At the HSE level, an N vacancy near the interface of SiO2 on Si3N4 (model 2) (distance to interface 2 = 6.3 Å, in a-Si3N4, Si coordination number 3) (remark: one site in one model; a metastable level; the glass itself may hold the carrier; the defect moves or rebonds away from this site; not converged with the cell's size; this method missed its lab check; includes rebonding) shows a vertical trap level E_T − E_V(a-Si3N4) for charge -2 → -1 of 1.62 eV, an ionic relaxation energy in charge state -1 after a vertical transition from charge state -2 of 2.61 eV and a mass-weighted atomic displacement on charge capture or emission, ΔQ (-1/-2) of 8.6 amu^½ Å.